Computed values

According to ωB97M-V//ωB97X-D3(BJ), gaseous Sr(allyl)2 (name: bis(allyl)strontium) has a Sr 5s character of the excess-electron orbital in the relaxed anion of 62 %, a fraction of the relaxed anion's excess-electron orbital outside the occupied free-atom shells of 33 % and a √⟨r²⟩ of the excess-electron orbital at the anion's equilibrium structure of 3.4 Å. According to ωB97M-V//ωB97X-D3(BJ), gaseous Sr(OH)2 (name: dihydroxostrontium) has a Sr 5s character of the excess-electron orbital in the relaxed anion of 59 %, a fraction of the relaxed anion's excess-electron orbital outside the occupied free-atom shells of 39 % and a √⟨r²⟩ of the excess-electron orbital at the anion's equilibrium structure of 3.7 Å. At the ωB97M-V//ωB97X-D3(BJ) level, gaseous SrO (name: strontium monoxide) shows a Sr 5s character of the excess-electron orbital in the relaxed anion of 64 %, a fraction of the relaxed anion's excess-electron orbital outside the occupied free-atom shells of 33 % and a √⟨r²⟩ of the excess-electron orbital at the anion's equilibrium structure of 3.5 Å.